Computed values

Within revPBE, the (111) face of Au (7.1 Å thick) is found to have a specific surface energy of 0.89 J/m^2. When Au (fcc, Fm-3m) is measured, the mean surface energy is 1.4 J/m² (solid surface tension).

Within DFT (PBE), the (100) face of Si2CN4 in No. 41 (5.5 Å thick) (remark: doubtful: it includes the strain energy of another functional's geometry) is found to have a specific surface energy of 1.24 J/m^2.

The (0001) face of D019 Ni3Sn (6.3 Å thick) was studied in WC (remark: doubtful: it includes the strain energy of another functional's geometry), where its specific surface energy equals 1.65 J/m^2.

Within PET-OMAD-S (machine-learned potential), the (0001) face of ScZn3 in No. 194 (6.5 Å thick) is found to have a specific surface energy of 1.28 J/m^2.

Within r2SCAN meta-GGA, the (110) surface of TiSnSe4 in Imma (10.6 Å film) (remark: doubtful: it includes the strain energy of another functional's geometry) is found to have a specific surface energy of 0.23 J/m^2.

The (11-20) face of InAlAsSb in No. 160 (7.8 Å thick) was studied in DFT (PBEsol), where its specific surface energy equals 0.44 J/m^2.

Within PET-OMat-S (machine-learned potential), the (11-20) surface of TaNb2N3 in P-6m2 (8.8 Å film) is found to have a specific surface energy of 2.71 J/m^2.

The (100) face of PtCu6 in No. 12 (12.9 Å thick) was studied in r2SCAN meta-GGA (remark: doubtful: it includes the strain energy of another functional's geometry), where its specific surface energy equals 1.61 J/m^2.

The (10-10) surface of wurtzite InSb in P63mc (8.0 Å film) was studied in DFT (PBEsol), where its specific surface energy equals 0.37 J/m^2.

Within PET-OMAD-S (machine-learned potential), the (110) surface of BaMg2N2 in P2/m (5.4 Å film) is found to have a specific surface energy of 0.03 J/m^2.

The (100) face of ordered W0.5Mo0.5N in No. 58 (9.8 Å thick) was studied in PET-MAD-S 1.6 (machine-learned potential), where its specific surface energy equals 1.98 J/m^2.

Within DFT (PBEsol), the (010) face of RuAs4 in No. 14 (10.2 Å thick) (remark: doubtful: it includes the strain energy of another functional's geometry) is found to have a specific surface energy of 1.36 J/m^2.

Within PBE+D3, the (110) face of beta-LiAg in No. 221 (13.2 Å thick) (remark: doubtful: it includes the strain energy of another functional's geometry) is found to have a specific surface energy of 1.08 J/m^2.

Within r2SCAN meta-GGA, the (100) face of Li2VO2F in No. 12 (8.8 Å thick) is found to have a specific surface energy of 2.04 J/m^2.

The (100) face of CoNiAl2 in No. 4 (9.1 Å thick) was studied in r2SCAN meta-GGA (remark: doubtful: it includes the strain energy of another functional's geometry), where its specific surface energy equals 2.00 J/m^2.

The (11-20) face of ordered Hg0.5Zn0.5Te in No. 156 (4.4 Å thick) was studied in DFT (PBEsol), where its specific surface energy equals 0.17 J/m^2.